Simulation summary

pyrochlore Y2V2O7, +2.25% biaxial strain in the (111) plane, other dimensions held; DFT-PBEsol; net moment: 0.18 μB per atom
Zn2CrO4 (space group C2/c); BLYP; net moment: 0.29 μB per atom
MoFeIr2 (space group Pmmm), on the lattice of CrFeIr2; DFT-PBEsol; net moment: 0.51 μB per atom
SrFe2Se6 (space group P-31m), at 1 GPa; DFT-PBEsol (remark: doubtful: the cells may differ in a second way, such as a distortion that only some of them made, so their differences needn't come from the stated change); net moment: 0.34 μB per atom